{"formula": "C5 Ge1 Si6", "sg": "P31m, No. 157", "case": "-3% axial strain in the [11-20] direction", "xc": "DFT (r2SCAN)", "harmonic mean of the directional hole effective masses [m₀]": 0.527, "σ_uniaxial (tensile > 0) [GPa]": -12.54}
{"formula": "ordered AlP0.75Sb0.25", "sg": "Amm2, No. 38", "xc": "DFT (PBEsol)", "harmonic mean of the directional hole effective masses [m₀]": 0.258}
{"formula": "Al6 Mo1 O12", "sg": "R-3, No. 148", "case": "[11-20]–[1-100] shear strain: +3.38%", "xc": "SCAN", "remark": "doubtful", "harmonic mean of the directional hole effective masses [m₀]": 1.007}
{"formula": "ordered Hf0.5Ti0.5S2", "sg": "Cmmm, No. 65", "case": "under biaxial strain of +4.5% in the (001) plane, other dimensions fixed", "xc": "DFT (PBE)", "remark": "doubtful: the gap is so narrow that the bands may be inverted", "harmonic mean of the directional hole effective masses [m₀]": 0.263}
{"formula": "Hf2 La1 Na1 O6", "sg": "I-42m, No. 121", "xc": "mBJ", "harmonic mean of the directional hole effective masses [m₀]": 1.566}
{"formula": "Ge3Si3N8", "sg": "C2", "case": "on the lattice of Zr3Si3N8", "xc": "DFT (PBE)", "remark": "doubtful", "harmonic mean of the directional hole effective masses [m₀]": 1.448}
{"formula": "Ga1 N6 Sc5", "sg": "P2/m, No. 10", "xc": "optB88-vdW", "harmonic mean of the directional hole effective masses [m₀]": 0.385}
{"formula": "As1 Ga6 P5", "sg": "P-4m2, No. 115", "xc": "revPBE", "harmonic mean of the directional hole effective masses [m₀]": 0.206}
{"formula": "C2 Si1 Ti1", "sg": "P3m1, No. 156", "xc": "DFT (PBEsol)", "harmonic mean of the directional hole effective masses [m₀]": 1.224}
{"formula": "tetragonal zirconium oxysulfide", "sg": "P4/nmm, No. 129", "case": "(001) plane strained biaxially by -0.75%", "xc": "DFT (r2SCAN)", "harmonic mean of the directional hole effective masses [m₀]": 0.495}
{"formula": "Bi1 Cl4 Cu1", "sg": "R-3m, No. 166", "xc": "DFT (PBE)", "remark": "doubtful", "harmonic mean of the directional hole effective masses [m₀]": 1.556}
{"formula": "Rb3BiSbCl9", "sg": "P3m1", "xc": "DFT (PBEsol)", "harmonic mean of the directional hole effective masses [m₀]": 1.150}
{"formula": "SnC", "sg": "P3m1", "xc": "TASK", "harmonic mean of the directional hole effective masses [m₀]": 0.213}
{"formula": "Ge4SSe3", "sg": "Pm", "case": "+1% biaxial strain in the (001) plane, other dimensions held", "xc": "rev-vdW-DF2", "remark": "doubtful", "harmonic mean of the directional hole effective masses [m₀]": 0.530}
{"formula": "O8 Si1 Zr3", "sg": "P2/m, No. 10", "case": "pressurized to 10 GPa", "xc": "DFT (PBEsol)", "harmonic mean of the directional hole effective masses [m₀]": 2.243}
{"formula": "Hg1 Pb4 S4 Se1", "sg": "Cm, No. 8", "xc": "WC", "remark": "doubtful", "harmonic mean of the directional hole effective masses [m₀]": 0.434}
{"formula": "ordered PbZr0.5Ti0.5O3", "sg": "P4mm, No. 99", "xc": "GLLB-SC", "harmonic mean of the directional hole effective masses [m₀]": 0.635}
{"formula": "Sn3SSe5", "case": "sheet", "xc": "DFT (PBE)", "harmonic mean of the directional hole effective masses [m₀]": 0.409}
{"formula": "B2 Cl8 Mg1", "sg": "P-3m1, No. 164", "xc": "optB88-vdW", "remark": "doubtful", "harmonic mean of the directional hole effective masses [m₀]": 3.211}
{"formula": "RbPbI2Br", "sg": "P4/mmm", "case": "at 2 GPa", "xc": "DFT (PBE)", "harmonic mean of the directional hole effective masses [m₀]": 0.109}
{"formula": "In2GaAlS5O", "sg": "Cm", "case": "-1.2% uniaxial strain along [010]", "xc": "DFT (r2SCAN)", "remark": "doubtful", "harmonic mean of the directional hole effective masses [m₀]": 1.193}
{"formula": "Ag1 Bi1 Se1 Te1", "sg": "R3m, No. 160", "case": "(11-20) plane strained biaxially by +2.4%", "xc": "revPBE+D3(BJ)", "harmonic mean of the directional hole effective masses [m₀]": 0.278, "strain energy [meV atom⁻¹]": 1.816, "average in-plane stress (σ_xx + σ_yy)/2 (tensile > 0) [GPa]": 0.405}
{"formula": "titanium orthosilicate", "sg": "Cmmm, No. 65", "xc": "DFT-LDA", "harmonic mean of the directional hole effective masses [m₀]": 1.778, "Voigt–Reuss–Hill shear modulus [GPa]": 152.7, "isotropic Young's modulus in the Voigt–Reuss–Hill (VRH) scheme [GPa]": 386.6}
{"formula": "ordered Hf0.5Zr0.25Ti0.25O2", "sg": "Cm, No. 8", "case": "pressurized to 4 GPa", "xc": "DFT (r2SCAN)", "harmonic mean of the directional hole effective masses [m₀]": 2.707}
{"formula": "As4 B1 Ga1 In2", "sg": "I-4, No. 82", "xc": "mBJ", "harmonic mean of the directional hole effective masses [m₀]": 0.180}
{"formula": "cesium lead triiodide", "sg": "P4/mbm, No. 127", "case": "(001) plane strained biaxially by -1%", "xc": "DFT (PBE)", "harmonic mean of the directional hole effective masses [m₀]": 0.243, "strain energy [meV atom⁻¹]": 0.907, "average in-plane stress (σ_xx + σ_yy)/2 (tensile > 0) [GPa]": -0.283}
{"formula": "F8 Ge1 Pb1", "sg": "C2/m, No. 12", "xc": "PBE+D3(BJ)", "remark": "doubtful", "harmonic mean of the directional hole effective masses [m₀]": 7.468}
{"formula": "Sn2Pt2S7Se", "sg": "Cm", "xc": "DFT (PBE)", "harmonic mean of the directional hole effective masses [m₀]": 0.754}
{"formula": "ordered ZnSn0.5Si0.5O3", "sg": "R3, No. 146", "case": "(0001) plane strained biaxially by +2.4%", "xc": "DFT (r2SCAN)", "harmonic mean of the directional hole effective masses [m₀]": 2.905, "strain energy [meV atom⁻¹]": 16.27, "average in-plane stress (σ_xx + σ_yy)/2 (tensile > 0) [GPa]": 10.40}
{"formula": "Cu2 Ga1 O4 Sc1", "sg": "P312, No. 149", "case": "(0001) plane strained biaxially by +3%", "xc": "DFT-LDA", "remark": "doubtful", "harmonic mean of the directional hole effective masses [m₀]": 2.764}
{"formula": "ordered InGa0.5Al0.5S3", "sg": "R3, No. 146", "xc": "DFT (PBEsol)", "harmonic mean of the directional hole effective masses [m₀]": 0.652}
{"formula": "silica", "sg": "Cc, No. 9", "case": "under uniaxial strain of -3.6% in the [010] direction, other dimensions fixed", "xc": "rev-vdW-DF2", "remark": "doubtful", "harmonic mean of the directional hole effective masses [m₀]": 2.791}